DFT results

Q: What does DFT (r2SCAN) give for a neutral Ti vacancy in DyTiSi (space group P4/nmm) (Ti-rich)?
A: The energy of formation is 2.68 eV.

Q: What does r2SCAN+rVV10 give for YVB4 (041) (space group Pbam)?
A: The specific surface energy is 2.80 J/m2.

Q: What does DFT (r2SCAN) give for CoGa7Si8O28 (10-1) (space group P1)?
A: The specific surface energy is 1.38 J/m2.

Q: What does TASK give for SrYScTe4 (space group P2/m)?
A: The theoretical direct–fundamental bandgap difference (TASK) is 0.00 eV.